* clean TiN(100) versus amorphous SiO2 with a surface OH density of 4.1 per nm², initial uptake of (2,4-dimethylpentadienyl)(ethylcyclopentadienyl)ruthenium after the inhibitor butanal (100 Pa; a layer with a one-molecule gap in each cell wherever it stays), precursor at 10 Pa: transition-state theory on optB88-vdW//r2SCAN+rVV10 (no better than guessing on published processes) (remark: r2SCAN+rVV10 missed its lab check on sticking probabilities; first steps on ideal surfaces, not a film's selectivity; one patch of a glass that a learned potential made; the limits are for a further step that takes 1 s or no time; the slab has a lower form; this approach missed its lab check on selectivity; uptake on SiO2 is rough; uptake on TiN(100) may be too low) lower-bound log₁₀ uptake-rate ratio, TiN(100)/SiO2, at 150 °C -52.8, upper limit of the common logarithm of the ratio of the uptake rate on the (100) surface of TiN to that on SiO2 at 150 °C -48.5